Computed values

AlNi<sub>2</sub>Pd (No. 123), at 2.5 GPa
functional: r2SCAN+SOC
mean density of states in a window of roughly ±0.2 eV centred on E<sub>F</sub>: 0.617 states/eV per atom
largest atomic spin magnetic moment: 0.419 μ_B
maximum magnitude of the site-projected orbital moment: 0.027 μ_B

SnCdPAs (No. 160)
functional: r2SCAN+SOC
mean density of states in a window of roughly ±0.2 eV centred on E<sub>F</sub>: 0.055 states/eV per atom

Al<sub>4</sub>InN<sub>2</sub>As<sub>3</sub> (No. 160)
functional: HSE06 hybrid DFT
mean density of states in a window of roughly ±0.2 eV centred on E<sub>F</sub>: 0.053 states/eV per atom

Al<sub>5</sub>Ni<sub>2</sub>IrRu<sub>2</sub> (No. 99), +3% strain along [100], no Poisson relaxation
functional: r2SCAN meta-GGA
mean density of states in a window of roughly ±0.2 eV centred on E<sub>F</sub>: 0.399 states/eV per atom
ΔE vs. the undeformed cell: 10.72 meV/atom
uniaxial stress (tension positive): 8.709 GPa

ZnNiLaGe (No. 160)
functional: OFR2
mean density of states in a window of roughly ±0.2 eV centred on E<sub>F</sub>: 0.656 states/eV per atom
average v<sub>F</sub>: 3.694 10⁵ m/s

MoAs (No. 187), -2% uniaxial strain parallel to [0001]
functional: rMS-RPBEl
mean density of states in a window of roughly ±0.2 eV centred on E<sub>F</sub>: 0.455 states/eV per atom
average v<sub>F</sub>: 5.405 10⁵ m/s
direction-averaged Drude plasma frequency: 4.963 eV
unscreened plasma energy in the basal plane: 4.749 eV
bare c-axis plasma frequency ω<sub>p</sub>,c: 5.365 eV
orientation-averaged ρλ product: 12.38 10⁻¹⁶ Ω m²

ZnCuPdLa (No. 160), (11-20) in-plane biaxial strain of -1.2%
functional: HSE06 hybrid DFT
mean density of states in a window of roughly ±0.2 eV centred on E<sub>F</sub>: 0.463 states/eV per atom
average v<sub>F</sub>: 6.056 10⁵ m/s
ΔE vs. the undeformed cell: 2.306 meV/atom
average in-plane normal stress (+ tensile, − compressive): -1.534 GPa

ordered CuS<sub>0.25</sub>Se<sub>0.25</sub>Te<sub>0.5</sub> (No. 156), (10-10) in-plane biaxial strain of +1%
functional: r2SCAN meta-GGA
mean density of states in a window of roughly ±0.2 eV centred on E<sub>F</sub>: 0.721 states/eV per atom
ΔE vs. the undeformed cell: 0.873 meV/atom
average in-plane normal stress (+ tensile, − compressive): 0.669 GPa

1T-TaSe<sub>2</sub>, +1% uniaxial strain parallel to [1-100]
functional: r2SCAN+rVV10
mean density of states in a window of roughly ±0.2 eV centred on E<sub>F</sub>: 0.527 states/eV per atom
average v<sub>F</sub>: 5.168 10⁵ m/s
ΔE vs. the undeformed cell: 0.982 meV/atom
uniaxial stress (tension positive): 1.297 GPa

Ta2PtPd (Cmmm), +1% biaxial strain in the (001) plane
functional: optB88-vdW
mean density of states in a window of roughly ±0.2 eV centred on E<sub>F</sub>: 0.676 states/eV per atom
average v<sub>F</sub>: 5.216 10⁵ m/s
average in-plane normal stress (+ tensile, − compressive): 4.566 GPa

InNiRhSc (No. 216)
functional: r2SCAN meta-GGA
mean density of states in a window of roughly ±0.2 eV centred on E<sub>F</sub>: 0.745 states/eV per atom
average v<sub>F</sub>: 4.170 10⁵ m/s

Zr6HfAl (P-6m2)
functional: DFT (PBEsol)
mean density of states in a window of roughly ±0.2 eV centred on E<sub>F</sub>: 0.793 states/eV per atom
Hill shear modulus: 40.37 GPa
E<sub>VRH</sub>: 106.9 GPa
second-order elastic constant C<sub>11</sub>: 151.3 GPa
second-order elastic constant C<sub>12</sub>: 76.73 GPa
second-order elastic constant C<sub>13</sub>: 69.19 GPa

GaHg<sub>3</sub>Sr (No. 107), -1.5% uniaxial strain parallel to [100]
functional: HSE06 hybrid DFT
mean density of states in a window of roughly ±0.2 eV centred on E<sub>F</sub>: 0.366 states/eV per atom
ΔE vs. the undeformed cell: 1.029 meV/atom
uniaxial stress (tension positive): -0.873 GPa

HgBaAsH (No. 129), (001) in-plane biaxial strain of -1.5%
functional: optB88-vdW
mean density of states in a window of roughly ±0.2 eV centred on E<sub>F</sub>: 0.108 states/eV per atom
ΔE vs. the undeformed cell: 1.258 meV/atom
average in-plane normal stress (+ tensile, − compressive): -0.745 GPa

ordered Sr<sub>0.5</sub>Ca<sub>0.5</sub>Mg<sub>2</sub>SiSn (No. 38), lattice fixed to that of SrCaMg<sub>4</sub>Ga<sub>2</sub>Sn<sub>2</sub>
functional: r2SCAN meta-GGA
mean density of states in a window of roughly ±0.2 eV centred on E<sub>F</sub>: 0.327 states/eV per atom

SnCo<sub>2</sub>Zr<sub>2</sub> (No. 65)
functional: WC
mean density of states in a window of roughly ±0.2 eV centred on E<sub>F</sub>: 0.899 states/eV per atom

A15 Cr<sub>3</sub>Si
functional: HSEsol
mean density of states in a window of roughly ±0.2 eV centred on E<sub>F</sub>: 0.487 states/eV per atom

BaPtZn (P63/mmc)
functional: OFR2
mean density of states in a window of roughly ±0.2 eV centred on E<sub>F</sub>: 0.433 states/eV per atom

MoZrSe<sub>3</sub>Te (No. 156), (0001) in-plane biaxial strain of -1%
functional: DFT-LDA
mean density of states in a window of roughly ±0.2 eV centred on E<sub>F</sub>: 0.441 states/eV per atom
ΔE vs. the undeformed cell: 2.004 meV/atom
average in-plane normal stress (+ tensile, − compressive): -1.238 GPa

Mo<sub>3</sub>RuNb<sub>4</sub> (No. 123)
functional: N12
mean density of states in a window of roughly ±0.2 eV centred on E<sub>F</sub>: 0.639 states/eV per atom

PdCoNb (No. 44)
functional: SCAN+rVV10
mean density of states in a window of roughly ±0.2 eV centred on E<sub>F</sub>: 0.612 states/eV per atom
average v<sub>F</sub>: 3.008 10⁵ m/s

1T-ZrTe<sub>2</sub> (No. 164), +3% uniaxial strain parallel to [1-100]
functional: DFT-LDA
mean density of states in a window of roughly ±0.2 eV centred on E<sub>F</sub>: 0.311 states/eV per atom
average v<sub>F</sub>: 4.028 10⁵ m/s
ΔE vs. the undeformed cell: 5.744 meV/atom
uniaxial stress (tension positive): 2.154 GPa

Sn<sub>2</sub>Si<sub>7</sub>C (No. 160), (0001) in-plane biaxial strain of -1.5%
functional: HSE06 hybrid DFT
mean density of states in a window of roughly ±0.2 eV centred on E<sub>F</sub>: 0.080 states/eV per atom
ΔE vs. the undeformed cell: 6.085 meV/atom
average in-plane normal stress (+ tensile, − compressive): -3.183 GPa

C15 NbCo2 (Fd-3m), +3% biaxial strain in the (001) plane, other dimensions held
functional: OFR2
mean density of states in a window of roughly ±0.2 eV centred on E<sub>F</sub>: 1.675 states/eV per atom
ΔE vs. the undeformed cell: 34.66 meV/atom
average in-plane normal stress (+ tensile, − compressive): 15.02 GPa